DFT results

r²SCAN run on NiCuZnGa (#216) finished: minimum copper–zinc bond distance d_min = 2.51 angstrom, minimum nickel–gallium bond distance d_min = 2.51 angstrom, minimum nickel–zinc bond distance d_min = 2.51 angstrom